Calculated properties

| Crystal | Symmetry | System | Functional | Remark | Result |
|---|---|---|---|---|---|
| Ge_W defect in a free-standing 2H-WSe₂ monolayer | - | - | rev-vdW-DF2 | such values missed their lab check | (2-/-) thermodynamic transition level above the valence band edge 1.66 eV; (2-/-) thermodynamic transition level below the conduction band edge -0.06 eV; position of the -1/-2 defect transition level relative to E_vac -3.65 eV |
| monoclinic HfO2 | P21/c | P on O's site, on the O site with 4 Hf neighbours at a mean 2.20 Å, net spin 0 μB at charge +5 and 1 μB at charge +4, in a metastable form at charge +5 | DFT-r2SCAN | it has rearranged away from the named sites; one charge is never the lowest (negative U); an unsure charge correction; this method missed its lab check | (4+/5+) thermodynamic transition level above the valence band edge 1.29 eV; (4+/5+) thermodynamic transition level below the conduction band edge 3.30 eV |
| beta-trisilicon tetranitride | - | Oᵢ-C_{N} pair, energetically preferred configuration in each charge state | DD-r2SCAN | its two charges lie on unlike sites or axes; not checked against measurements | (0/+) thermodynamic transition level above the valence band edge 1.65 eV; ∂(ε(+1/0) − E_VBM)/∂P -49 meV/GPa; pressure derivative of the (+1/0) level depth below the conduction-band minimum 63 meV/GPa |
| Fe_W defect in a free-standing 2H-WS₂ monolayer | - | - | r2SCAN+rVV10 | such values missed their lab check | (0/+) thermodynamic transition level above the valence band edge 0.27 eV; (0/+) thermodynamic transition level below the conduction band edge 1.70 eV; position of the +1/0 defect transition level relative to E_vac -5.68 eV; (-/0) thermodynamic transition level above the valence band edge 1.32 eV; (-/0) thermodynamic transition level below the conduction band edge 0.65 eV; position of the 0/-1 defect transition level relative to E_vac -4.63 eV |
| B-Ta2O5 | C2/c | Ir on Ta's site | DFT-HSE06 | spin-orbit coupling matters here, and is left out; less sure for a partly filled d or f shell; a charge may not be stable; the host's gap is unsure | (2+/3+) thermodynamic transition level above the valence band edge 0.51 eV; (2+/3+) thermodynamic transition level below the conduction band edge 4.25 eV; (+/2+) thermodynamic transition level above the valence band edge 0.72 eV; (+/2+) thermodynamic transition level below the conduction band edge 4.04 eV |
| cubic strontium titanium oxide | Pm-3m, no. 221 | Cuᵢ defect | G₀W₀@r2SCAN + r2SCAN relaxation energies | a lower state may be missing; less sure for a partly filled d or f shell; the host's gap is unsure; not converged with the cell's size; not checked against measurements | (2+/3+) thermodynamic transition level above the valence band edge 0.93 eV; (+/2+) thermodynamic transition level above the valence band edge 2.15 eV |
| B1 magnesium monoxide | - | Li_{Mg} defect | DD-RSH-CAM | a lower state may be missing; the carriers may be the host's own; a charge may not be stable; the host's gap may be too wide; this method missed its lab check | (0/+) thermodynamic transition level above the valence band edge 1.05 eV; (0/+) thermodynamic transition level below the conduction band edge 7.48 eV |
| interstitial O in amorphous In-Zn oxide (In:Zn = 5:1) | - | at a site where it rests at charge 0 as a peroxide ion, with O bonded to In at 2.19 Å, In at 2.20 Å, In at 2.64 Å, and O bonded to In at 2.13 Å, In at 2.29 Å | DFT-HSE06 | a learned potential made the glass; not checked against measurements, and a related check on crystals missed; one site in one model; includes a lasting rearrangement of the glass | (2-/0) thermodynamic transition level above the valence band edge 1.70 eV |
| wurtzite aluminium nitride | P6₃mc, no. 186 | V_{Al}-Ge_{Al} pair, energetically preferred configuration in each charge state | DFT-r2SCAN | not checked against measurements | (2-/-) thermodynamic transition level above the valence band edge 1.97 eV; ∂(ε(-1/-2) − E_VBM)/∂P 11 meV/GPa; pressure derivative of the (-1/-2) level depth below the conduction-band minimum 31 meV/GPa |
| C | Fd-3m | Zr on C's site | DD-RSH-CAM | less sure for a partly filled d or f shell; not converged with the cell's size | (-/0) thermodynamic transition level above the valence band edge 4.94 eV; (-/0) thermodynamic transition level below the conduction band edge 0.62 eV |
| triclinic ordered Hf₀.₅Zr₀.₅O₂ | P-1, no. 2 | C_{Zr} defect, chemically ordered alloy | G₀W₀@r2SCAN + r2SCAN relaxation energies | a charge may not be stable; the carriers may be the host's own; the host's gap may be too narrow; the carriers probably lie mostly on the host's atoms; not converged with the cell's size; not checked against measurements | (3+/4+) thermodynamic transition level above the valence band edge 0.50 eV |
| orthorhombic GeAsSe | Pnna, no. 52 | P_{Se} defect | G₀W₀@r2SCAN + r2SCAN+rVV10 relaxation energies | not converged with the cell's size; not checked against measurements | (0/+) thermodynamic transition level above the valence band edge 0.76 eV; (-/0) thermodynamic transition level above the valence band edge 1.19 eV |
| β-gallia | C2/m, no. 12 | Li_{Ga} defect, Ga site surrounded by 4 O atoms averaging 1.84 Å away, m_tot(q = +1) = 3 μB, m_tot(q = 0) = 2 μB, q = 0 not in its ground-state configuration | DFT-HSE06 | the spin is unsure | (0/+) thermodynamic transition level above the valence band edge 1.10 eV; (0/+) thermodynamic transition level below the conduction band edge 3.11 eV |
| Ag on Mo's site in free-standing monolayer 2H-MoS2 | - | - | r2SCAN+rVV10 + SOC | such values missed their lab check | (2-/-) thermodynamic transition level above the valence band edge 2.23 eV; (2-/-) thermodynamic transition level below the conduction band edge -0.50 eV; position of the -1/-2 defect transition level relative to E_vac -3.89 eV |
| cubic Sc2O3 | Ia-3 | vacancy of Sc next to interstitial H, in its lowest form at each charge | DD-r2SCAN | not checked against measurements | (2-/0) thermodynamic transition level above the valence band edge 1.92 eV; ∂(ε(0/-2) − E_VBM)/∂P 2 meV/GPa; pressure derivative of the (0/-2) level depth below the conduction-band minimum 6 meV/GPa |
| an extra Mg atom in amorphous GeO2 | - | mean over cells' lowest sites | PBEsol on r2SCAN geometries | not checked against measurements; a learned potential made the glass; a charge between them is left out, as it didn't stay on the guest | (0/2+) thermodynamic transition level above the valence band edge 1.95 eV |
| monoclinic ordered Ga₀.₁₂₅Al₀.₈₇₅N | Cm, no. 8 | Moᵢ defect, chemically ordered alloy | DD-RSH-CAM | a lower state may be missing; the guest may have taken a host atom's site; less sure for a partly filled d or f shell; an unsure finite-size correction; this method missed its lab check | (3+/5+) thermodynamic transition level above the valence band edge 0.98 eV; (3+/5+) thermodynamic transition level below the conduction band edge 5.01 eV |
| alpha-aluminium oxide | - | Wᵢ defect | r2SCAN with HSE06 band edges | a lower state may be missing; spin-orbit coupling matters here, and is left out; less sure for a partly filled d or f shell; the host's gap may be too narrow | (+/2+) thermodynamic transition level above the valence band edge 5.53 eV; (+/2+) thermodynamic transition level below the conduction band edge 2.58 eV; (0/+) thermodynamic transition level above the valence band edge 6.31 eV; (0/+) thermodynamic transition level below the conduction band edge 1.80 eV; (2-/0) thermodynamic transition level above the valence band edge 7.22 eV; (2-/0) thermodynamic transition level below the conduction band edge 0.89 eV |
| interstitial Se inside the layer in free-standing monolayer 1T-PtSe2 | - | - | r2SCAN+rVV10 + SOC | the same atoms are lower as another defect; such values missed their lab check | (-/0) thermodynamic transition level above the valence band edge 1.15 eV; (-/0) thermodynamic transition level below the conduction band edge 0.25 eV; position of the 0/-1 defect transition level relative to E_vac -4.60 eV |
| monoclinic arsenic(III) selenide | C2/m, no. 12 | Si_{Se} defect, Wyckoff position 4i, 3-fold coordinated by As, average bond length 2.64 Å | DD-RSH-CAM | this method missed its lab check | (2-/0) thermodynamic transition level above the valence band edge 0.42 eV; (2-/0) thermodynamic transition level below the conduction band edge 0.52 eV |
| monoclinic zirconium oxide | P2₁/c, no. 14 | S_{O} defect, O site surrounded by 3 Zr atoms averaging 2.09 Å away, m_tot(q = +3) = 1 μB, m_tot(q = +2) = 0 μB, q = +2 not in its ground-state configuration | DFT-r2SCAN | it has rearranged away from the named sites; one charge is never the lowest (negative U); this method missed its lab check | (2+/3+) thermodynamic transition level above the valence band edge 0.45 eV; (2+/3+) thermodynamic transition level below the conduction band edge 3.70 eV |
| zinc-blende carborundum | - | P_{Si}-B_{C} pair, energetically preferred configuration in each charge state | DD-r2SCAN | not checked against measurements | (0/+) thermodynamic transition level above the valence band edge 0.34 eV; ∂(ε(+1/0) − E_VBM)/∂P 1 meV/GPa; pressure derivative of the (+1/0) level depth below the conduction-band minimum -3 meV/GPa |
| sinoite (disilicon dinitride oxide) | - | Au_{Si} defect | DFT-HSE06 | spin-orbit coupling matters here, and is left out; less sure for a partly filled d or f shell; an unsure finite-size correction; the host's gap may be too narrow | (5-/3-) thermodynamic transition level above the valence band edge 6.07 eV; (5-/3-) thermodynamic transition level below the conduction band edge 0.53 eV |
| interstitial O in amorphous InGaZnO4 | - | mean over sites | DFT-HSE06 | a learned potential made the glass; not checked against measurements, and a related check on crystals missed | (2-/0) thermodynamic transition level above the valence band edge 1.48 eV |
| substitutional nitrogen impurity (N_O) in amorphous In-Ga-Zn-O of composition In:Ga:Zn = 5:1:6 | - | threefold O site in the pristine host, with Ga at 1.82 Å, Zn at 1.85 Å and In at 2.06 Å | DFT-r2SCAN | a learned potential made the glass; not checked against measurements, and a related check on crystals missed; one site in one model | (-/+) thermodynamic transition level above the valence band edge 0.61 eV |
| Cu substituting for N in free-standing single-layer h-BN | - | - | DFT-HSE06 | such values missed their lab check | (+/2+) thermodynamic transition level above the valence band edge -0.66 eV; position of the +2/+1 defect transition level relative to E_vac -7.23 eV; (0/+) thermodynamic transition level above the valence band edge 1.47 eV; position of the +1/0 defect transition level relative to E_vac -5.10 eV; (-/0) thermodynamic transition level above the valence band edge 5.10 eV; position of the 0/-1 defect transition level relative to E_vac -1.47 eV |
| c-indium sesquioxide | - | S_{O} defect, total spin moment of 0 μB in the +2 charge state and 1 μB in the +1 charge state | DFT-r2SCAN | one charge is never the lowest (negative U); this method missed its lab check | (+/2+) thermodynamic transition level above the valence band edge 1.09 eV; (+/2+) thermodynamic transition level below the conduction band edge 0.58 eV |
| wurtzite gallium mononitride | - | V_{Ga}-O_{N} pair, energetically preferred configuration in each charge state | DD-r2SCAN | not checked against measurements | (2-/-) thermodynamic transition level above the valence band edge 2.18 eV; ∂(ε(-1/-2) − E_VBM)/∂P 3 meV/GPa; pressure derivative of the (-1/-2) level depth below the conduction-band minimum 35 meV/GPa |
| α-beryllium monoxide | - | N_{O} defect | r2SCAN with HSE06 band edges | a charge may not be stable; an unsure finite-size correction; the carriers may be the host's own; the host's gap may be too narrow; this method missed its lab check | (3+/4+) thermodynamic transition level above the valence band edge 0.09 eV; (3+/4+) thermodynamic transition level below the conduction band edge 9.48 eV |
| interstitial Ti inside the layer in free-standing monolayer 2H-MoTe2 | - | - | rev-vdW-DF2 | such values missed their lab check | (0/+) thermodynamic transition level above the valence band edge -0.11 eV; (0/+) thermodynamic transition level below the conduction band edge 1.22 eV; position of the +1/0 defect transition level relative to E_vac -5.19 eV; (-/0) thermodynamic transition level above the valence band edge 1.23 eV; (-/0) thermodynamic transition level below the conduction band edge -0.12 eV; position of the 0/-1 defect transition level relative to E_vac -3.85 eV |
| C_Se point defect in suspended monolayer 1T-HfSe₂ | - | - | r2SCAN+rVV10 + SOC | a shallow level, mostly set by the cell's size; depends on the cell's size; one charge is never the lowest in HSE06 (negative U); such values missed their lab check | (2-/-) thermodynamic transition level above the valence band edge 0.48 eV; (2-/-) thermodynamic transition level below the conduction band edge 0.31 eV; position of the -1/-2 defect transition level relative to E_vac -5.24 eV |
| zinc-blende aluminum monophosphide | F-43m, no. 216 | Sb_{P} defect | DFT-HSE06 | not converged with the cell's size | (0/+) thermodynamic transition level above the valence band edge 0.15 eV; (0/+) thermodynamic transition level below the conduction band edge 2.13 eV |